DFT results

karrooite (magnesium dititanate), point defect Ir<sub>Ti</sub>, 1 in every 12 substituted
functional: vdW-DF-C09
remark: doubtful: it includes the strain energy of another functional's geometry
substitutional energy: 8.8 eV

W<sub>2</sub>Ta<sub>2</sub>S<sub>7</sub>Te in P3m1, no. 156, point defect Bi<sub>S</sub> (site 5 of 7), 1 in every 21 substituted
functional: rVV10
substitutional energy: 2.3 eV

GeSi4O10 in Cm, S substituting for O (site 3 of 7), 1 in 20
functional: SevenNet-0+D3(BJ) (machine-learned potential)
substitutional energy: 3.5 eV

Ni<sub>2</sub>La<sub>5</sub>Sb in Fmmm, no. 69, point defect Bi<sub>Sb</sub>, 1 in every 4 substituted
functional: hybrid DFT (HSE06)
remark: doubtful: it includes the strain energy of another functional's geometry
substitutional energy: 0.5 eV

Si<sub>8</sub>C<sub>7</sub>Ge in F-43m, no. 216, point defect N<sub>C</sub> (site 2 of 2), 1 in every 28 substituted
functional: rMS-RPBEl
remark: doubtful: it includes the strain energy of another functional's geometry
substitutional energy: 0.0 eV

Sb<sub>10</sub>Se<sub>3</sub> in R-3m, no. 166, point defect P<sub>Se</sub> (6-fold site), 1 in every 12 substituted
functional: r²SCAN+D3(BJ)
substitutional energy: 0.6 eV

Sc<sub>4</sub>P<sub>3</sub>Te in P6<sub>3</sub>/mmc, no. 194, point defect Se<sub>P</sub> (site 1 of 2), 1 in every 18 substituted
functional: MS1
remark: doubtful: it includes the strain energy of another functional's geometry
substitutional energy: -0.5 eV

Al<sub>2</sub>Ti in P6<sub>3</sub>/mmc, no. 194, vanadium-on-titanium substitution, 1 in every 12 substituted
functional: DFT (r2SCAN)
substitutional energy: 1.0 eV

MoV<sub>5</sub>Si<sub>2</sub> in P-4m2, no. 115, point defect Zr<sub>V</sub> (site 1 of 2), 1 in every 20 substituted
functional: AM05
remark: doubtful: it includes the strain energy of another functional's geometry
substitutional energy: 1.4 eV

Sr2MgAu4In3 in C222, Pt substituting for Au (site 1 of 3), 1 in 12
functional: mBEEF
remark: doubtful: it includes the strain energy of another functional's geometry
substitutional energy: -0.2 eV

La2Pd4Ge3Si in P-4m2, In substituting for Pd (site 1 of 3), 1 in 16
functional: r²SCAN+SOC
remark: doubtful: it includes the strain energy of another functional's geometry
substitutional energy: 0.6 eV

perovskite ZrLaNO<sub>2</sub>, point defect C<sub>N</sub>, 1 in every 8 substituted
functional: PET-OMat-S (machine-learned potential)
substitutional energy: 3.8 eV

ZnSnMg<sub>2</sub>O<sub>4</sub> in Pmm2, no. 25, point defect Cu<sub>Zn</sub>, 1 in every 4 substituted
functional: rVV10
substitutional energy: 1.8 eV

ilmenite-type LiNbO3 in R-3, Ta substituting for Li, 1 in 8
functional: hybrid DFT (HSE06)
remark: doubtful: it includes the strain energy of another functional's geometry
substitutional energy: 2.3 eV

Pa3As4 in I-43d, Sb substituting for As, 1 in 16
functional: r²SCAN+D3(BJ)
substitutional energy: 1.3 eV

Al<sub>3</sub>Zn in C2/m, no. 12, point defect In<sub>Zn</sub>, 1 in every 9 substituted
functional: rMS-RPBEl
remark: doubtful: it includes the strain energy of another functional's geometry
substitutional energy: 0.4 eV

Rh<sub>2</sub>ThB<sub>2</sub>C in I4/mmm, no. 139, point defect N<sub>B</sub>, 1 in every 10 substituted
functional: DFT (r2SCAN)
substitutional energy: 2.6 eV

CdBaOSe in P6<sub>3</sub>mc, no. 186, point defect Al<sub>Cd</sub>, 1 in every 8 substituted
functional: SevenNet-l3i5+D3(BJ) (machine-learned potential)
substitutional energy: -1.6 eV

Ca<sub>5</sub>SrSe<sub>6</sub> in C2/m, no. 12, point defect As<sub>Se</sub> (site 1 of 2), 1 in every 18 substituted
functional: DFT (PBEsol)
substitutional energy: 3.0 eV

Sr3SiO5 in P4/ncc, Ca substituting for Sr (6-fold site), 1 in 12
functional: DFT (r2SCAN)
substitutional energy: -0.2 eV

In<sub>7</sub>P<sub>6</sub>As in Imm2, no. 44, point defect S<sub>P</sub> (site 3 of 3), 1 in every 12 substituted
functional: PBEsol+D3(BJ)
remark: doubtful: it includes the strain energy of another functional's geometry
substitutional energy: -0.2 eV

Pb<sub>3</sub>InZr<sub>5</sub> in P6<sub>3</sub>/mcm, no. 193, point defect Ga<sub>In</sub>, 1 in every 4 substituted
functional: hybrid DFT (HSE06)
substitutional energy: -1.0 eV

rutile-like Co(dca)2, point defect Fe<sub>Co</sub>, 1 in every 4 substituted
functional: DFT (r2SCAN)
remark: doubtful: it includes the strain energy of another functional's geometry
substitutional energy: 0.8 eV

TaLa<sub>2</sub>KO<sub>6</sub> in R3, no. 146, point defect Ba<sub>K</sub>, 1 in every 4 substituted
functional: DFT (r2SCAN)
substitutional energy: -0.6 eV